DFT results

Crystal & Symmetry & System & Theory & Remark & Ideal tensile strength change (σ_alloy − σ_host)/σ_host [%] \\
\hline
TiN & No. 225 & ordered alloy with Mo substituting for 1 of 8 Ti atoms, neutral Ti7MoN8 cell of symmetry Fm-3m, in tension along [100], other stresses relaxed & DFT-PBEsol & not checked against measurements; earlier instabilities weren't tested; the pure host has one before its peak; too small to tell from the k-mesh's error & -0.6 \\